r²SCAN predicts that Pd on Ga's site in wurtzite GaN [P63mc] (net spin 2 μB at charge +1 and 3 μB at charge 0) (remark: the carrier changes its orbital on the way; such barriers missed their lab check, and real ones can be far lower) has a classical capture barrier from the configuration-coordinate curves (electron capture at charge +1) of 1.31 eV, a Marcus capture barrier (electron capture at charge +1) of 1.99 eV and a Marcus capture barrier (hole capture at charge 0) of 0.01 eV.
PBEsol on HSE06 geometries gives a Si vacancy (charge -1; spin moment 1 μB; 8.8 Å into the Si from the interface; nearest its centre are Si at 0.8 Å, Si at 2.1 Å and Si at 2.2 Å) in a stack of SiO2-covered Si(001) (model #3) (remark: atoms' shifts narrowly missed their lab check; one small model of the interface; atoms move off their sites) an initial-state Si 2p binding-energy shift caused by the defect (one atom 0.8 Å from the defect's centre) of 0.56 eV, an initial-state Si 2p binding-energy shift caused by the defect (one atom 2.1 Å from the defect's centre) of -0.15 eV, an initial-state Si 2p binding-energy shift caused by the defect (one atom 2.2 Å from the defect's centre) of -0.28 eV, an initial-state Si 2p binding-energy shift caused by the defect (one atom 2.3 Å from the defect's centre) of -0.20 eV, an initial-state Si 2p binding-energy shift caused by the defect (one atom 3.4 Å from the defect's centre) of -0.06 eV and an initial-state Si 2p binding-energy shift caused by the defect (one atom 3.5 Å from the defect's centre) of -0.42 eV.
r²SCAN+rVV10 predicts that the reaction O-[C4H12NSi]* + HfCl4 → O-HfCl3* + [C4H12NSi]Cl* at a full inhibitor layer of bis(dimethylamino)dimethylsilane (bound by SiMe2(NMe2)2 + H* → SiC4H12N* + C2H7N; 2.3 per nm²), less one molecule per cell, on hydroxylated monoclinic ZrO2(-111), with 4.5 bridging OH per nm² (1.33 nm² cell) has a reacting Si-Cl distance at the transition state of 2.20 Å, a reacting Hf-O distance at the transition state of 1.95 Å, a reacting Si-O distance at the transition state of 2.14 Å and a reacting Hf-Cl distance at the transition state of 2.78 Å.
HSE gives V_O–F complex near the a-HfO2/a-In3GaZn2O8 interface (5.1 Å into the amorphous HfO2 from interface 1) (remark: one site in one model; the defect moves or rebonds away from this site; a lower structure may be missing; not checked against measurements) a binding energy (positive if bound) relative to interstitial F 5.7 Å into the amorphous HfO2 (Fermi level at the VBM of amorphous In3GaZn2O8) of -0.01 eV, a binding energy (positive if bound) relative to interstitial F 5.7 Å into the amorphous HfO2 (Fermi level at mid-gap of amorphous In3GaZn2O8) of 1.19 eV and a binding energy (positive if bound) relative to interstitial F 5.7 Å into the amorphous HfO2 (Fermi level at the CBM of amorphous In3GaZn2O8) of 1.19 eV.
ωB97X-D3(BJ) gives gaseous AsH(NMe2) (name: (dimethylamido)hydridoarsenic) a Hirshfeld charge on the As atom of 0.07 e, a Hirshfeld charge on the lone H on the central As of -0.03 e, a Hirshfeld charge on the dimethylamido ligand of -0.04 e, a Hirshfeld spin population on the As atom of 0.72, a Hirshfeld spin population on the lone H on the central As of 0.02 and a Hirshfeld spin population on the dimethylamido ligand of 0.25.
r²SCAN predicts that C-doped Σ5 (001) twist grain boundary in fcc Cu (one solute atom per 0.64 nm²) (remark: this method missed its lab check) has a segregation energy from an interstitial site in bulk Cu (negative if bound) (most stable site) of -0.87 eV.
binary-encounter-Bethe (BEB) theory on Hartree-Fock orbitals with an ωB97M-V threshold predicts that gaseous SnF3 (name: tin trifluoride) has a peak total electron-impact ionization cross section of 5.70 Å².
r²SCAN+rVV10 predicts that the reaction P=O + H2O → P(OH)-OH of one molecule with one P=O bond in PSG with a cation fraction P/(P + Si) of 1/9 (model Si32P4O74) (lowest found in a search over such bonds) (remark: barely checked against measurements; the glass is a bond-switching model; probably about 0.2 eV too low, to judge by coupled cluster on molecules) has a transition-state energy (relative to the free gas and the empty glass) of 0.69 eV.
r²SCAN ΔSCF on HSE06 geometries gives an Al atom (bonded to 4 O at 1.69 to 1.85 Å; 1.8 Å into the amorphous Al2O3 from the interface) in a stack of In-terminated InAs(001)/Al2O3 heterostructure (remark: atoms' shifts narrowly missed their lab check; one small model of the interface; the frozen core made Al's shifts 12% off in test molecules) a core-level Al 2p binding-energy shift (relative to the mean line inside the amorphous Al2O3) of -0.20 eV.
rev-vdW-DF2 predicts that breakdown of CH3CH already adsorbed on cobalt (0001) into CH3* and CH* (remark: this method missed its lab check) has an activation barrier from the adsorbed reactant of 0.97 eV.
ωB97M-V//ωB97X-D3(BJ) predicts that the fragmentation of an isolated W(CO)4(N2) molecule into W(CO)3(N2)⁻ and CO upon electron attachment (remark: not checked against measurements) has a thermochemical threshold energy at 0 K of 0.10 eV.
optB88-vdW//rev-vdW-DF2 gives the reaction Ni(CH3CH(CH3)NCHCNCH(CH3)CH3)(iPr-dad)* → Ni(iPr-dad)* + CH3CH(CH3)NCHCNCH(CH3)CH3* on Si-terminated NiSi2(111) (iPr-dad: 1,4-diisopropyl-1,4-diazabutadiene) (remark: this method puts whole depositions too far uphill) a reaction energy (each species adsorbed separately) of -0.45 eV.
transition-state theory on r²SCAN+rVV10 predicts that the reaction Mo(PhEt)2 → C16H19Mo* + H* (by C-H scission; Mo(PhEt)2 = bis(ethylbenzene)molybdenum) at a full inhibitor layer of 3-hexyne (bound by hexyne → C6H9* + ½ H2; 3.3 per nm²) on clean (110) surface of molybdenum (1.54 nm² cell, gas at 10 Pa) (remark: not checked against measurements; a structure isn't fully relaxed; with estimated vibrations) has a log10 of the reaction probability per collision (250 °C) of -16.4.
rev-vdW-DF2 with spin-orbit coupling gives a 5-layer stack of MoS2 in AbA CaC BcB CaC AcA stacking (sites lettered from the bottom, anions in capitals) (remark: not checked against measurements) a valence band maximum relative to the vacuum above (at Γ) of -5.540 eV, a share of the valence band maximum on layer 1 from the bottom of 11 %, a share of the valence band maximum on layer 2 from the bottom of 34 %, a share of the valence band maximum on layer 3 from the bottom of 31 %, a share of the valence band maximum on layer 4 from the bottom of 20 % and a share of the valence band maximum on layer 5 from the bottom of 4 %.
optB88-vdW//rev-vdW-DF2 predicts that Al(CH3)F2* on Rh(111) (remark: the same calculation in rev-vdW-DF2 missed its lab check on binding energies; some starts fell apart, so it may be short-lived) has a harmonic free energy of adsorption at 10 Pa (200 °C) of 0.01 eV, a harmonic free energy of adsorption at 10 Pa (300 °C) of 0.26 eV and a harmonic free energy of adsorption at 10 Pa (400 °C) of 0.51 eV.
PBEsol ΔSCF on r²SCAN+rVV10 geometries predicts that a surface Ru atom (bonded to 3 H and 9 Ru, and to Zr of the adsorbate; level with the adsorbate-free surface's top heavy atom) beside intact adsorbed Zr(NMe2)4 on Ru(0001), with a full layer of H in fcc hollows (coverage 0.99 per nm²) (remark: its lab check passed, but had no case like this; partly dissociated, with a bond stretched by over 18%; a bond of the surface opens) has a core-level Ru 3d5/2 binding energy (from the Fermi level, calibrated to one measured line) of 279.83 eV and a core-level Ru 3d5/2 binding-energy shift (relative to the substrate's own line) of -0.17 eV.